Computed values

Within revPBE, SnSi3 [P-4m2, tetragonal] (+1.5% uniaxial deformation along [110]) is found to have an atomic volume of 24 Å³/atom.